We ran r2SCAN on Al2STe2 (Imm2, orthorhombic) and found that its volume is 29.7 Å³ per atom. We ran WC on ZnAlAsS (R3m, rhombohedral) and found that its volume is 21.5 Å³ per atom. We ran rVV10 on SnGe3Se3Te (Pm) (-1.6% biaxial strain in the (001) plane) and found that its volume is 26.9 Å³ per atom. When Ag2SnSe2Te (Cmc2_1, orthorhombic) is calculated with PBEsol, the volume is 28.7 Å³ per atom. We ran optB86b-vdW on the Y-Pd-Ag compound YPdAg4 (F-43m, cubic) and found that its volume is 18.7 Å³ per atom. When HfNbFe (Imma) is calculated with PET-OMat-S (machine-learned potential), the volume is 16.9 Å³ per atom. When W3MoS2Se6 (P3m1, trigonal) (+1.5% biaxial strain in the (0001) plane) is calculated with rVV10, the volume is 21.1 Å³ per atom. We ran EAM (force field) on Ti3TaAl4 (C2/m) and found that its volume is 17.4 Å³ per atom. We ran LDA on rubidium lithium scandium antimonide (RbLi2ScSb2) (P-3m1, trigonal) and found that its volume is 25.2 Å³ per atom. When Li2Al2Te3Se (C2, monoclinic) is calculated with SCAN, the volume is 28.2 Å³ per atom. When Mg2SSe (P-4m2, tetragonal) (+1.2% uniaxial strain along [001]) is calculated with vdW-DF2, the volume is 26.3 Å³ per atom. We ran r2SCAN-L on the Hf-V-Al compound HfV2Al4 (I4/mmm, tetragonal) and found that its volume is 15.4 Å³ per atom.